| compound | symmetry | system | theory | remark | result |
|---|---|---|---|---|---|
| TiSi2 | Fddd | free-standing 1.24 nm thick (111) film, with a the shortest axis and c the longest, 20 atomic layers, both faces Si-terminated and cut 0.28 Å above the next Si layer, with 4.4 N atoms/nm² adsorbed in an ordered layer on the top face, 300 K, current along [1-10] | RPBE on rescaled r2SCAN geometries | not checked against measurements | width-normalised Sharvin conductance G_Sh/W 6.15 G₀/nm; ballistic conductance per unit area 0.381 ×10¹⁵ S/m²; Sharvin conductance per unit area relative to the bulk value 0.621; electrical conductivity normalized to the bulk value for the same constant relaxation time 0.311 |
| amorphous In-Ga oxide (In:Ga = 3:1) | - | 14 O atoms (those within 4 Å of the defect) at interstitial H (charge -1; as H on metal; nearest metals In at 1.9 Å, In at 1.9 Å, In at 2.4 Å, In at 3.1 Å and In at 3.2 Å) | DFT-r2SCAN | not checked against measurements; a learned potential made the glass; usually not the lowest form at this charge; without the cell's charged background, about 0.2 eV higher per unit of positive charge | initial-state ⟨E_B(defect) − E_B(no defect)⟩ for the O 1s level of the same atoms -0.18 eV |
| the reaction Mo(PhMe)2* → Mo(cyclo[C(CH2)CHCHCHCHCH])(PhMe)* + H* on Mo(110) precovered with 9.1 O per nm² | - | 1.75 nm² cell | harmonic transition-state theory on RPBE//rev-vdW-DF2 | the barrier may be too high, as the path starts above the reactants' lowest state; the layer rearranges into a higher form than its reference, and a lower one may exist | log10 of the site-normalized backward rate constant in s⁻¹ at unit coverages, 300 °C -1.7 |
| β-gallia | - | carbon–hydrogen complex (C_O–H_i), on the O site with 3 Ga neighbours at a mean 1.91 Å, net spin 0 μB at charge +3 and 1 μB at charge +2, in a metastable form at charge +3 | DFT-HSE06 | it has rearranged away from the named sites; one charge is never the lowest (negative U); such barriers missed their lab check, and real ones can be far lower | Marcus barrier for electron capture in charge state +3 0.06 eV |
| amorphous SiO2 with 4.1 OH per nm² | - | band of the Si-O stretch of OH bonded to Si (the higher in wavenumber of 2 such; 2 modes per cell) at the reacting site after the step O-H* + SiMe3(NC4H8) → O-SiMe2(NC4H8)* + CH4, 1.5 nm² cell | r2SCAN+rVV10 | such values missed their lab check in r2SCAN+rVV10; one small patch, and a learned potential made the glass; the product may have lower forms | intensity-weighted band center in the harmonic approximation 1000 1/cm; harmonic band position after H → D exchange 1009 1/cm |
| germanium | - | sulfur–oxygen complex (S_Ge–O_i), at the measured lattice, charge +1, spin 1/2, about C1 symmetry, nucleus: S with 3 Ge at 2.34 to 2.47 Å, part of the defect, 2.88 Å from the atom with the most spin | PBEsol on HSE06 geometries | the isotropic part lacks core polarization | isotropic ³³S hyperfine constant 149 MHz; uniaxial hyperfine constant (A∥ − a)/2 of sulfur-33 2.79 MHz |
| magnesium monoxide | - | fluorine–vacancy complex (FO–VMg), charge +2, spin 3/2, about C2v symmetry, nucleus: O with 6 Mg at 2.08 to 2.14 Å, 2.93 Å from the atom with the most spin, mean of 4 alike | PBEsol on HSE06 geometries | HSE06, which gave the structure, may spread the hole too far | Fermi contact hyperfine coupling a_iso of ¹⁷O -0.40 MHz; ¹⁷O dipolar hyperfine coupling T (A∥ = a_iso + 2T) -1.96 MHz; ¹⁷O quadrupolar coupling constant C_Q -0.62 MHz; Voronoi spin population of the atom 0.041 electrons |
| a single Ru adatom on two layers of pseudomorphic Rh on Cu(111) | - | - | transition-state theory on r2SCAN+rVV10 | not checked against measurements; a lower site may have been missed; the adatom is metastable, as it's lower once it enters or rearranges the surface; a lower route may have been missed; the adatom is partly embedded, or the surface buckles under it; probably depends on the cell's size; functionals disagree on its spin; the slab's magnetism may be an artefact; the added element's arrangement is assumed; the prefactor is assumed, and may be tenfold off | single-path hopping rate in the second most favorable direction at 25 °C 1.4e+06 s⁻¹; single-path hopping rate in the second most favorable direction at 100 °C 3.7e+07 s⁻¹; single-path hopping rate in the second most favorable direction at 250 °C 1.7e+09 s⁻¹; single-path hopping rate in the second most favorable direction at 400 °C 1.6e+10 s⁻¹ |
| gas-phase protolysis Ir(CH2CHCHCH2)Cp + N2H4 → Ir(CH2CHCHCH2)(NH2NH) + CpH | - | - | transition-state theory with Eckart tunneling on PW6B95-D3(BJ)//ωB97X-D3(BJ) | the same calculation in ωB97M-V missed its lab check on rates | log10 of the high-pressure-limit rate constant (cm³ molecule⁻¹ s⁻¹) at 100 °C -36.3; log10 of the high-pressure-limit rate constant (cm³ molecule⁻¹ s⁻¹) at 200 °C -31.8; log10 of the high-pressure-limit rate constant (cm³ molecule⁻¹ s⁻¹) at 300 °C -28.8; log10 of the high-pressure-limit rate constant (cm³ molecule⁻¹ s⁻¹) at 400 °C -26.7 |
| fluorinated (0001)-oriented alpha-phase Al2O3, fluorine areal density 15.3×10¹⁴ cm⁻² | - | reaction Al* + F* + CH3SH(g) → Al(SCH3)* + HF(g) at a top Al atom (originally bonded to 3 O and 3 F), 1.37 nm² cell | HSE06-D3(BJ)//r2SCAN+rVV10 | not checked against measurements | reaction energy ΔE for taking up the ligand 1.36 eV |
| rock salt AlN with Ca on 25% of the cation sites and Ge on 25% of the cation sites | - | stress-free, one quasi-random Al24Ca12Ge12N48 cell | DFT-PBEsol | not checked against measurements | lattice parameter a 4.360 Å |
| F2 on rutile SnO2(110) with a fluorinated surface of 4.7 terminal and 4.7 bridging F per nm² | - | coverage 0.78 per nm², intact | ωB97M-V//r2SCAN+rVV10 | not checked against measurements; depends on the slab's thickness | E_ad (negative values indicate attraction to the surface) -0.15 eV |
| regular Hf atom (as a self-trapping site) near the interface of amorphous HfO2 on amorphous InGaZn4O7 | - | 0.6 Å into the amorphous HfO2 from interface 1, at a site bonded to 5 O, Fermi level at the VBM of amorphous InGaZn4O7 | DFT-HSE06 | one site in one model; not checked against measurements | charge-state 0 formation energy measured from the as-built neutral site 0.00 eV |
| columbium | - | diffusion of the Cr_Nb-V_Nb complex, path: the lowest for long-range travel | DFT-r2SCAN | an unconfirmed saddle; the same calculation in PBEsol missed its lab check | ΔP_min, lowest principal value of the transition-state elastic dipole tensor less the orientational average of the ground-state one (P > 0 for expansion) -3.1 eV; ΔP_2 (ΔP_1 ≤ ΔP_2 ≤ ΔP_3), principal values of the saddle-point elastic dipole minus the orientation-averaged ground-state dipole, positive = expansive 6.2 eV; ΔP_max, largest principal elastic dipole of the transition state after subtracting the orientation-averaged ground-state dipole (positive for dilatation of the crystal) 6.2 eV |
| cleavage of the Si–N bond of the silicon nitride cluster model Si(OH)3-NH2 by H3PO4 in aqueous solution | - | no further explicit waters, etchant at 1 mol/L, associative path | ωB97M-V/SMD//B3LYP-D4 | this method missed its lab check; ωB97M-V's Si-N barriers are far below those from measured etch rates | gas-phase electronic energy term in the Gibbs free energy barrier ΔG‡ at 25 °C 21.7 kJ mol⁻¹; continuum solvation component of the Gibbs free energy barrier at 25 °C 21.8 kJ mol⁻¹; ZPE contribution to ΔG‡ at 25 °C -14.8 kJ mol⁻¹; thermal contribution to the activation enthalpy (excluding zero-point energy) at 25 °C 4.5 kJ mol⁻¹; ΔG‡ − ΔH‡ at 25 °C (entropic term, −TΔS‡) -11.4 kJ mol⁻¹ |
| the reaction Ni(iPr-amd)2* → Ni(CH3CH(CH3)NC(CH2)NCH(CH3)CH3)(iPr-amd)* + H* on Ni/Si-terminated NiSi(111) precovered with 3.9 CH3 per nm² | - | 1.54 nm² cell, iPr-amd: N,N'-diisopropylacetamidinate | harmonic transition-state theory on rev-vdW-DF2 | this method missed its lab check on clean surfaces' barriers; an adsorbed state may be short-lived; the surface itself rearranges; the layer rearranges into a higher form than its reference, and a lower one may exist; may be too fast, as any rise to the separated fragments isn't counted | log10 of the forward rate constant in s⁻¹ at 200 °C -6.8; log10 of the forward rate constant in s⁻¹ at 300 °C -4.3; log10 of the forward rate constant in s⁻¹ at 400 °C -2.6 |
| palladium monosilicide | Pnma | free-standing (100) slab, 1.68 nm thick,, 24 atomic layers, both faces Si-terminated and cut 0.97 Å above the next Pd layer | DFT-r2SCAN | - | Fermi-level DOS per atom 0.371 states/(eV atom) |
| diamond (carbon) | - | beryllium–silicon complex (BeC–SiC), charge -1, spin 1/2, about C3v symmetry, nucleus: Be with 3 C at 1.61 Å and 1 Si at 1.86 Å, part of the defect, 1.86 Å from the atom with the most spin | PBEsol on HSE06 geometries | - | isotropic hyperfine coupling constant for ⁹Be -17.6 MHz; ⁹Be dipolar HFC constant A_dip (A∥ = A_iso + 2A_dip) -5.15 MHz; ⁹Be quadrupole coupling constant 1.56 MHz; Voronoi spin population of the atom 0.223 electrons |
| In-Ga-Zn oxide (amorphous, 1:3:2 metal atomic ratio) | - | O atom (bonded to 1 Ga and 2 Zn; to 1 Ga and 3 Zn without the defect; 2.63 Å from the defect) at an O vacancy holding two H (charge +2; as one H on metal and a hydroxyl; the missing O was bonded to 1 Ga and 3 Zn; nearest metals Zn at 1.8 Å, Zn at 1.9 Å, Ga at 2.2 Å, Zn at 2.9 Å and Ga at 3.3 Å) | DFT-r2SCAN | such values missed their lab check; a learned potential made the glass | ¹⁷O C_Q 4.76 MHz; EFG tensor asymmetry 0.20 |
| AlN(10-10) with all Al on-top sites singly occupied by OH and all N on-top sites by H | - | band of the antisymmetric Mo-O stretch of O bonded to Mo (mixed with the bend of NH bonded to three Al; one mode per cell) at the reacting site after the step O-H* + MoO2Cl2 → O-MoO2Cl* + HCl, 0.9 nm² cell | r2SCAN+rVV10 | the product may have lower forms | wave number (harmonic) 968 1/cm; harmonic band position after H → D exchange 963 1/cm |
| monoclinic HfO2(-111), starting from the bare surface, with 2 Cl put in place of O at 0.8 per nm² | - | recoil ejection of HfCl2 from the surface, kick along the outward normal to the group HfCl2 as a whole with ligands that it shared with its neighbours, which has 5 Hf-O and 3 Cl-Hf bonds to the surface and whose Hf lies 1.77 Å below the highest atom, 1.31 nm² cell at 0 K | DFT-r2SCAN | not checked against measurements | neutral HfCl2 removal energy at frozen geometry 19.65 eV |
| SiH2Cl adsorbed on Ru/Si-terminated CsCl-type RuSi(110) precovered with 14.4 Si per nm² | - | 0.97 nm² cell | rev-vdW-DF2 | the surface itself rearranges | shortest bond from adsorbate Si to surface Si 2.35 Å; adsorbate Si–H bond length 1.50 Å; adsorbate Si–Cl bond length 2.10 Å |
| the reaction 13 Al(CH3CH(CH2)CH3)3(g) + 2 IrF6(g) → Ir2Al9(s) + 4 AlF3(g) + 39 CH3C(CH2)CH3(g) + 39/2 H2(g) | - | - | r2SCAN+rVV10//rev-vdW-DF2 | this method missed its lab check, putting depositions too far uphill | electronic energy change of the reaction, ΔE -2.45 eV; free energy of reaction, ΔG_r, at 200 °C and a partial pressure of 1 bar for each gas -41.57 eV; free energy of reaction, ΔG_r, at 300 °C and a partial pressure of 1 bar for each gas -48.53 eV; free energy of reaction, ΔG_r, at 400 °C and a partial pressure of 1 bar for each gas -55.51 eV |
| 8-formula-unit perovskite BaZrO3 cell containing 1 In and 1 Ta in place of Zr atoms | - | lowest arrangement found, stress-free, space group P-1 | r2SCAN+rVV10 | not checked against measurements; its symmetry isn't settled | average distance from In to its bonded neighbors 2.150 Å; shortest In–ligand distance 2.121 Å; effective co-ordination number of indium 5.9; greatest distance of any In atom from its ideal site 0.00 Å; greatest distance of any O atom from its ideal site 0.13 Å |